Calculated properties

Within a model fitted to full electron-phonon transport (PBEsol, on bands fitted to HSE06's), RbInTe2 in I4/mcm (carriers: electrons) is found to have a best power factor with electrons, as a mean over directions, by a model fitted to full matrix elements of 5.1 μW/(cm K²). TlSmS2 in R-3m (carriers: both) was studied in a model fitted to full electron-phonon transport (PBEsol, on bands fitted to HSE06's), where its best power factor with electrons, as a mean over directions, by a model fitted to full matrix elements equals 13 μW/(cm K²) and its best power factor with holes, as a mean over directions, by a model fitted to full matrix elements equals 2.8 μW/(cm K²). NaLi2Sb in Fm-3m (carriers: electrons) was studied in a model fitted to full electron-phonon transport (PBEsol, on bands fitted to HSE06's), where its best power factor with electrons, as a mean over directions, by a model fitted to full matrix elements equals 12 μW/(cm K²). rock-salt BaTe in Fm-3m (carriers: electrons) was studied in a model fitted to full electron-phonon transport (PBEsol, on bands fitted to HSE06's, with spin-orbit coupling), where its best power factor with electrons, as a mean over directions, by a model fitted to full matrix elements equals 8.9 μW/(cm K²). 6H-PbI2 in P3m1 was studied in a model fitted to full electron-phonon transport (PBEsol, on bands fitted to HSE06's, with spin-orbit coupling), where its best power factor with electrons, as a mean over directions, by a model fitted to full matrix elements equals 3.3 μW/(cm K²). KSmTe$_{2}$ in R$\bar{3}$m, No. 166 (carriers: both) was studied in a model fitted to full electron-phonon transport (PBEsol, on bands fitted to HSE06's), where its best power factor with electrons, as a mean over directions, by a model fitted to full matrix elements equals 12 μW/(cm K²) and its best power factor with holes, as a mean over directions, by a model fitted to full matrix elements equals 7.0 μW/(cm K²). Within a model fitted to full electron-phonon transport (PBEsol, on bands fitted to HSE06's), P$_{2}$SrZn$_{2}$ in P$\bar{3}$m1, No. 164 (carriers: both) is found to have a best power factor with electrons, as a mean over directions, by a model fitted to full matrix elements of 20 μW/(cm K²). 2H-LiSe$_{2}$Ta (carriers: electrons) was studied in a model fitted to full electron-phonon transport (PBEsol, on bands fitted to HSE06's, with spin-orbit coupling), where its best power factor with electrons, as a mean over directions, by a model fitted to full matrix elements equals 32 μW/(cm K²). Na2CdO2 in I4/mmm (carriers: electrons) was studied in a model fitted to full electron-phonon transport (PBEsol, on bands fitted to HSE06's), where its best power factor with electrons, as a mean over directions, by a model fitted to full matrix elements equals 2.9 μW/(cm K²). Within a model fitted to full electron-phonon transport (PBEsol, on bands fitted to HSE06's), OZn (carriers: electrons) is found to have a best power factor with electrons, as a mean over directions, by a model fitted to full matrix elements of 5.3 μW/(cm K²). Within a model fitted to full electron-phonon transport (PBEsol, on bands fitted to HSE06's, with spin-orbit coupling), K$_{2}$PbZn in Cmcm, No. 63 (carriers: electrons) is found to have a best power factor with electrons, as a mean over directions, by a model fitted to full matrix elements of 10 μW/(cm K²). MgO$_{6}$Zn$_{5}$ in Cm, No. 8 (carriers: electrons) was studied in a model fitted to full electron-phonon transport (PBEsol, on bands fitted to HSE06's), where its best power factor with electrons, as a mean over directions, by a model fitted to full matrix elements equals 5.2 μW/(cm K²). CsO$_{2}$Y in R$\bar{3}$m, No. 166 (carriers: electrons) was studied in a model fitted to full electron-phonon transport (PBEsol, on bands fitted to HSE06's), where its best power factor with electrons, as a mean over directions, by a model fitted to full matrix elements equals 13 μW/(cm K²).